Calculated properties

rutile (O2Ti), manganese substituting for titanium (Mn_Ti), charge 0, spin 3/2, about D2h symmetry; r2SCAN on HSE06 geometries; integrated spin density summed over all Mn sites: 2.80 electrons; integrated spin density summed over all O sites: 0.14 electrons; integrated spin density summed over all Ti sites: 0.06 electrons
monoclinic O2Zr, manganese substituting for zirconium (Mn_Zr), spin-2 center in the +1 charge state, symmetry close to C1; HSE06; integrated spin density summed over all Mn sites: 2.99 electrons; integrated spin density summed over all O sites: 1.01 electrons; integrated spin density summed over all Zr sites: 0.00 electrons